With r2SCAN meta-GGA, we obtain for the (V_O–C_Al) defect complex in alpha-Al₂O₃ [R3̄c] (charge +1, atom: O with 1 C at 1.34 Å and 2 Al at 1.96 to 2.24 Å, 1.3 Å from the defect) a net Bader charge on O in the ground state of -1.42 e and a Δq_Bader(O) relative to the pristine bulk of 0.25 e.